La2MgBe2Si2O10 (space group P21/c, monoclinic) by DD-r²SCANH with spin-orbit coupling → excess of the least direct gap over the band gap by DD-r2SCANH 0.12 eV
SrCrTeO6 (space group P312, trigonal) by DFT-r2SCAN → mean binding energy of Li in the voids 3.17 eV per atom, swelling on filling with Li 6.3 %, mean voltage on filling with Li 3.17 V, energy above rivals once filled with Li 0.0 meV per atom, mean voltage of filling it with Li 3.17 V